Calculated properties

dissociation of adsorbed CH₃CH₂OH into adsorbed CH₂CH₂OH and H on CH₂CHCH₂-precovered Ru(0001) (2.9 CH₂CHCH₂ per nm²), in-plane cell area 1.02 nm² by r2SCAN+rVV10//rev-vdW-DF2 (remark: the same calculation in rev-vdW-DF2 missed its lab check on clean surfaces' barriers) → forward activation barrier from the adsorbed reactant 0.77 eV, ETS − E(separately adsorbed products) 1.11 eV
In-Ga-Zn oxide (amorphous, 1:1:2 metal atomic ratio), nearest metal to an H on metal at interstitial H (charge -1) by LAK on r2SCAN geometries (remark: such values missed their lab check; a learned potential made the glass; some sites include a lasting rearrangement of the glass; most sites probably have a lower form) → magnitude of the ⁶⁷Zn quadrupole coupling constant C_Q, averaged over 22 sites where the metal is Zn 21.3 MHz, lowest absolute value of C_Q(⁶⁷Zn) across 22 Zn-occupied sites 6.0 MHz, highest absolute value of C_Q(⁶⁷Zn) across 22 Zn-occupied sites 44.8 MHz, standard deviation (1σ) of the magnitude of the ⁶⁷Zn quadrupolar coupling constant C_Q over 22 Zn sites 9.5 MHz, ⁶⁷Zn NQCC magnitude abs(C_Q), averaged over the 16 sites where it is bonded to 3 O and 1 H 22.4 MHz, ⁶⁷Zn NQCC magnitude abs(C_Q), averaged over the 5 sites where it is bonded to 4 O and 1 H 19.4 MHz
β-Si₃N₄(0001) slab with 6.0 NH₂ and 6.0 NH surface sites per nm², reaction N-H* + N-Mg(C5H5)* → (N)2Mg* + CpH (later ligand exchange; following N-H* + MgCp2 → N-Mg(C5H5)* + CpH; the grafted Mg is bonded to one N and two NH2 of the surface), in-plane supercell area of 1.50 nm² by r2SCAN+rVV10 → ΔZPE‡ -0.11 eV, ΔZPE (reactants → separated products) -0.06 eV
an extra Mo atom in densified amorphous SiO2, charge +1, mean over cells' lowest sites by DFT (r2SCAN) (remark: the glass is a bond-switching model) → QTAIM charge of Mo 1.20 e, net spin magnetization 4 μ_B